Calculated properties

With transition-state theory on ωB97M-V//r2SCAN+rVV10, we obtain for the reaction MoF5* + H2 → MoHF4* + HF on methyl-modified amorphous SiO2 (SiOCH surrogate, 2.8 Si-CH3 and 1.4 OH groups/nm²) with O-H* converted to O-MoF5* by MoF6 through HF elimination (1.45 nm² supercell, gas pressure 10 Pa) (remark: not checked against measurements; one patch of a glass that a learned potential made; the slab may have a lower form) an activation energy for reaction out of the adsorbed state from the Arrhenius equation at 250 °C of 1.66 eV, a decadic logarithm of the rate coefficient in s⁻¹ for reaction out of the adsorbed state at 250 °C of -6.4, a log10 of the backward rate constant (s⁻¹) at 250 °C of 3.4, a −kB d ln k_des/d(1/T) of the gaseous product at 250 °C of 0.43 eV, a 250 °C desorption rate constant of the gaseous product, as log10(k/s⁻¹) of 11.7 and a log10 of the reaction probability per impingement at T = 250 °C of -18.6.
Calculations on the reaction [C5H7O2]* + Mo(cht)(CO)3 → [C5H7O2]Mo(cht)(CO)2* + CO (Mo(cht)(CO)3 = tricarbonyl(cycloheptatriene)molybdenum) at a full inhibitor layer of acetylacetone (enol) (bound by Hacac + NH2* → C5H7O2* + NH3; 3.4 per nm²), less one molecule per cell, on amorphous Si3N4 film surface with NH2 and NH site densities of 4.3 and 4.3 nm⁻², respectively (1.16 nm² supercell, gas pressure 10 Pa) with transition-state theory on ωB97M-V//r2SCAN+rVV10 (remark: not checked against measurements; an unconfirmed saddle; its edge-sharing tetrahedra may be unusually reactive; one patch of a glass that a learned potential made; the slab has a lower form; with estimated vibrations) yield an activation energy for reaction out of the adsorbed state from the Arrhenius equation at 250 °C of 1.68 eV, a decadic logarithm of the rate coefficient in s⁻¹ for reaction out of the adsorbed state at 250 °C of -2.8, a log10 of the backward rate constant (s⁻¹) at 250 °C of 6.2 and a log10 of the reaction probability per impingement at T = 250 °C of -13.6.